DFT results

DFT (r2SCAN) run on α-aluminum oxide (space group R-3c), Zn replacing Al adjacent to Cl replacing O, in the q = 0 charge state (remark: such values missed their lab check, which had only other elements) finished: Al 2p binding-energy shift from the defect-free crystal in the initial-state approximation (average of 2 atoms 2.4 Å from the defect center) = 0.06 eV, initial-state Al 2p core-level shift ΔEB with respect to the perfect crystal for the atom at 3.1 Å from the defect centre = 0.15 eV, initial-state Al 2p core-level shift ΔEB with respect to the perfect crystal for the atom at 3.4 Å from the defect centre = -0.16 eV, initial-state Al 2p core-level shift ΔEB with respect to the perfect crystal for the atom at 3.9 Å from the defect centre = -0.19 eV